Task: estimate the ωB97M-V//ωB97X-D3(BJ) result for gaseous Ge(NH2)(dmamp) (name: amido(1-dimethylamino-2-methyl-2-propoxo)germanium).
Answer: energy change of the cation on relaxation from the neutral geometry -0.59 eV